Simulation summary

At the LDA on r²SCAN+rVV10 geometries level, a polar Pca2_1 Hf0.5Zr0.5O2(001) slab between the (110) faces of two tungsten electrodes shorted together (8 cation planes thick, ordered alloy, bcc W strained to fit the film, single domain, polarization counted from cubic fluorite, with Ga in place of all the outermost cations and 1/2 O removed for each outermost cation at its top interface, polarized away from the top interface) (remark: not checked against measurements; an interface reacted) shows a change in electron barrier height at the top interface relative to the stoichiometric interface of 1.25 eV.
According to HSE06, Ru(Si) in 3C-silicon carbide (space group F-43m) (3C polytype, charge +1, spin 1/2, about D2d symmetry, nucleus: Ru with 4 C at 1.96 Å, part of the defect and with the most spin) (remark: transition-metal guests' couplings missed their lab check; the orbital term is left out, and may be large) has a principal value of A(¹⁰¹Ru) closest to zero of -13.1 MHz, an intermediate-magnitude principal value of the ¹⁰¹Ru hyperfine tensor of 75.8 MHz, a ¹⁰¹Ru HFC principal value A_i (largest in magnitude) of 75.8 MHz and a core-polarization part of the isotropic ¹⁰¹Ru hyperfine coupling of 18.7 MHz.
According to DD-r²SCAN, a nearest-neighbor Ta(Hf)–Y(Hf) pair in ferroelectric orthorhombic hafnia (lowest-energy configuration for each charge state) (remark: not checked against measurements) has a (+/0) donor level above the valence band of 0.85 eV, a pressure derivative of the (+1/0) level position above the valence-band maximum of -4 meV/GPa and a d[E_C − ε(+1/0)]/dP of 15 meV/GPa.
At the harmonic transition-state theory on RPBE//rev-vdW-DF2 level, the reaction Rh(cod)(Cp)* → Rh(Cp)* + cod* on Rh(211) precovered with 1.1 (Cp) per nm² (1.78 nm² cell, cod: 1,5-cyclooctadiene) (remark: DFT didn't follow the whole path; may be too fast, as any rise to the separated fragments isn't counted) shows a base-10 logarithm of the reaction probability per incident gas molecule at 300 °C, if not blocked by the layer of -17.7.
According to rev-vdW-DF2, the band of the C-H stretch of CH3 bonded to C (the higher in wavenumber of 2 such; 2 modes per cell) at the reacting site after the step SiH3(NiPr2) → SiH3* + NiPr2* on clean Ru(0001) (cell covering 1.0 square nanometres) (remark: the product may have lower forms) has an average length of the stretching bonds of 1.103 Å.
According to r²SCAN on HSE06 geometries, a nearest-neighbor Sn(Si)–Cu(i) pair in α-quartz silica (charge +2, spin 1/2, about C1 symmetry, nucleus: O with 2 Si at 1.62 to 1.65 Å, 2.58 Å from the atom with the most spin) has a ¹⁷O nuclear quadrupole coupling e²Qq/h of -4.61 MHz and a Voronoi atomic spin population ρ of 0.015 electrons.
According to HSE06, a nearest-neighbor B(Si)–O(N) pair in disilicon dinitride oxide (space group Cmc2_1) (charge -1, spin 1/2, about C1 symmetry, nucleus: Si with 1 O at 1.61 Å and 3 N at 1.73 to 1.74 Å, 2.74 Å from the atom with the most spin) (remark: this charge is never the stable one; the isotropic part lacks core polarization) has a smallest-magnitude principal value of the ²⁹Si hyperfine tensor of -19.9 MHz, a ²⁹Si A-tensor principal component of second-largest magnitude of -20.0 MHz and a largest-magnitude principal value of the ²⁹Si hyperfine tensor of -22.6 MHz.
At the PBEsol level, the band of the antisymmetric Si-N stretch of NH bonded to two Si (mixed with the bend of OH bonded to Si; one mode per cell) at the reacting site after the step O-H* + HfCl4 → O-HfCl3* + HCl on β-phase Si3N4 (0001) surface with areal densities of 6.0 OH/nm² and 6.0 NH/nm² (cell covering 1.5 square nanometres) (remark: the product may have lower forms) shows an average length of the stretching bonds of 1.707 Å.
According to HSE06 on r²SCAN geometries, a Ga atom (neighbours O at 1.83, 1.89 and 1.94 Å; nearest metal Zn at 2.87 Å; 1.92 Å from the defect) with the most spin in its sphere at an O vacancy holding one H (charge 0; as H on metal; the missing O was bonded to 1 Ga and 2 Zn; nearest metals Ga at 1.9 Å, Zn at 1.9 Å, Zn at 2.2 Å, Zn at 3.4 Å and Ga at 3.8 Å) in amorphous form of InGaZnO4 (remark: a learned potential made the glass; it may ionize in a larger cell; this form is never the stable one in HSE06) has a N_s↑ − N_s↓ in the atom's PAW sphere of 0.188 electrons, a l = 1 projected spin population in the atom's PAW augmentation sphere of 0.112 electrons and a n_d↑ − n_d↓ in the atom's PAW sphere of 0.001 electrons.
According to r2SCAN, cleavage on the (111) plane of Cu3Pt (space group Pm-3m) (L12 structure, cut between atomic planes 2.13 Å apart, with Cu and Pt outermost on both sides) has a tensile stress across the cleavage plane when rigidly opened by 0.15 Å of 14.7 GPa, a tensile stress across the cleavage plane when rigidly opened by 0.3 Å of 21.8 GPa, a tensile stress across the cleavage plane when rigidly opened by 0.45 Å of 23.8 GPa, a tensile stress across the cleavage plane when rigidly opened by 0.6 Å of 23.1 GPa, a tensile stress across the cleavage plane when rigidly opened by 0.8 Å of 20.3 GPa and a tensile stress across the cleavage plane when rigidly opened by 1.05 Å of 15.8 GPa.
At the PBEsol level, B diffusion along the Σ7 (321)[-111] symmetric tilt grain boundary in bcc W (remark: the same calculation in r2SCAN missed its lab check) shows an E(substitutional B) − E(most stable B state there) of 1.81 eV and a relative energy of interstitial B, referenced to the most stable B state there of 0.00 eV.
At the LAK on r²SCAN geometries level, an O atom (bonded to 2 Ga and 1 Zn; 3.16 Å from the defect) at an O vacancy holding one H (charge +1; as H on metal; the missing O was bonded to 3 Ga; nearest metals Ga at 1.8 Å, Ga at 2.1 Å, Ga at 2.9 Å, Ga at 3.1 Å and Ga at 3.7 Å) in amorphous Ga-Zn oxide (Ga:Zn = 5:1) (remark: such values missed their lab check; a learned potential made the glass; includes a lasting rearrangement of the glass) shows a ¹⁷O NMR quadrupolar coupling parameter C_Q of 4.91 MHz.
At the HSE06 level, a nearest-neighbor La(Al)–Si(Al) pair in corundum (aluminum oxide) (lowest-energy configuration for each charge state) (remark: the pair may not be bound; the supercell may bias an open shell's anisotropy; not checked against measurements) shows a change in charged-state formation energy at E_F = VBM, q = +2, hydrostatic ΔV/V = -1.5% of 385 meV, a change in charged-state formation energy at E_F = VBM, q = +2, hydrostatic ΔV/V = +1.5% of -378 meV, a formation energy at -2% (001) biaxial strain relative to the unstrained crystal, charge state +2, Fermi level at the valence band maximum of 1109 meV, a formation energy at +2% (001) biaxial strain relative to the unstrained crystal, charge state +2, Fermi level at the valence band maximum of -621 meV, a change in defect formation energy at -1% strain under uniaxial stress along [100] for charge state +2, most favorable orientation, Fermi level at the VBM of 167 meV and a change in defect formation energy at +1% strain under uniaxial stress along [100] for charge state +2, most favorable orientation, Fermi level at the VBM of -144 meV.
At the HSE06-D3(BJ)//r²SCAN+rVV10 level, the reaction Fe* + 2 Cl* + Hhfac(g) → Fe vacancy + FeCl(hfac)(g) + HCl(g) at a top Fe atom (originally bonded to 5 Cl) on (10-14)-oriented FeCl2 surface (simulation cell with a 1.50 nm² cross-section parallel to the surface) (remark: r2SCAN+rVV10 missed its lab check on which materials etch; includes a rearrangement of the surface; the vacancy's form may be peculiar to r2SCAN+rVV10) shows a total reaction energy per atom removed of 3.29 eV.
According to RPBE ΔSCF on r²SCAN+rVV10 geometries, a C atom (in C9H15Pt; bonded to H, 2 C and Pt; one of 2 alike) of the adsorbed product of the step Pt(MeCp)Me3 → C9H15Pt* + H* (Pt(MeCp)Me3 dissociates at a C-H bond of the ring's methyl) on clean Ir(111) (adsorbed at an areal density of 0.98/nm²) (remark: not checked against measurements; the product may have lower forms) has a core-level C 1s binding-energy shift (relative to C bonded to H, 2 C and Pt in gaseous Pt(MeCp)Me3, C-C 1.43 Å, C-Pt 2.33 Å, after adding the adsorbate-free surface's work function) of 0.10 eV.
At the rev-vdW-DF2 level, MoO3/Mo(111) (1.2 nm² of surface per periodic cell) shows a WF at 3.3 per nm² of 5.59 eV, an average net Bader charge on each adsorbate at 3.3 nm^-2 of -1.60 e, a WF at 4.2 per nm² of 5.50 eV and an average net Bader charge on each adsorbate at 4.2 nm^-2 of -1.45 e.
According to r2SCAN, solute Mo atoms in aluminum (space group Fm-3m) (remark: this method missed its lab check on differences between solutes) has an equilibrium vacancy-mechanism diffusion activation energy Q, measured from its lowest-energy site of 3.18 eV.
According to HISS, S on C's site in C (space group Fd-3m) (net spin 0 μB at charge +2 and 1 μB at charge +1) (remark: this method missed its lab check) has a (2+/+) double donor level above the valence band of 2.88 eV and a (2+/+) double donor level below the conduction band of 3.14 eV.
At the r2SCAN level, an O atom (bonded to 3 Ga; 2.70 Å from the defect) at an O vacancy holding two H (charge +2; as one H on metal and a hydroxyl; the missing O was bonded to 2 Ga and 1 Zn; nearest metals Zn at 1.7 Å, Ga at 1.8 Å, Ga at 3.1 Å, Ga at 3.3 Å and Ga at 3.3 Å) in a-GaZnO (Ga:Zn = 2:1) (remark: not checked against measurements; a learned potential made the glass; includes a lasting rearrangement of the glass; without the cell's charged background, about 0.2 eV higher per unit of positive charge; with the core hole its sign may differ) shows a ΔE_B(O 1s, initial state) with respect to the pristine-film O average of 0.44 eV and an O 1s BE shift (initial state only, same atom, defective minus pristine) of 0.01 eV.
At the PBEsol level, tetragonal (P42/nmc) Hf0.5Zr0.5O2 doped with 12.5 at.% Ti (cation basis) (polar-phase (001) in-plane lattice, ε_∥ = 0%, this phase in its lowest-energy epitaxial orientation, single quasirandom Hf14Zr14Ti4O64 supercell) (remark: the same calculation in r2SCAN+rVV10 missed its lab check; the tetragonal cell is distorted, and is tetragonal only on average) shows a relative energy (polar Pca2_1 film = 0) of 24.7 meV per formula unit.
According to r2SCAN, GaN:Mg,Zr (16.7 and 16.7 cat%, respectively), layered hexagonal structure with the layers fixed flat (in-plane lattice fixed to that of wurtzite (0001) at +2% biaxial strain, one Ga32Mg8Zr8N48 special quasirandom structure) (remark: not checked against measurements) has a unit-cell parameter a of 3.359 Å and a c-axis lattice parameter of 4.778 Å.
According to r²SCAN+rVV10, rutile TiO2 with 2 Y for Ti and 1 O vacancy in 8 formula units (lowest arrangement found, (110) film clamped to the lattice of RuO2, space group Cm, the ideal rutile cell's axes a ≤ b) (remark: not checked against measurements; the rutile cell may be better seen as another phase, as it has trigonal-prismatic sites; the rutile cell is partly reconstructed; for one orientation of the dopants; the film keeps a shear from its dopants' order) has a cell parameter a of 4.610 Å, a unit-cell edge length b of 4.873 Å and a c-axis lattice constant of 3.112 Å.
At the r²SCAN+rVV10 with HSE06 band edges level, interstitial Mg in Al4Sb3As (space group P-43m) (an ordered alloy, with the pure elements as reservoirs) (remark: a lower state may be missing; not checked against measurements) shows a ΔH_f (E_F = E_VBM + E_g/2) of 0.65 eV and a stable charge state q at midgap E_F of 2 e.
At the RPBE//r²SCAN+rVV10 level, the reaction Y* + 3 HCl(g) + en(g) → Y vacancy holding 3 H + YCl3(en)(g) (en = ethylenediamine) at a top Y atom (originally bonded to 5 O) on clean Y2O3(111) surface of the bixbyite phase (simulation cell with a 1.94 nm² cross-section parallel to the surface) (remark: not checked against measurements) shows a total reaction energy per atom removed of -2.48 eV.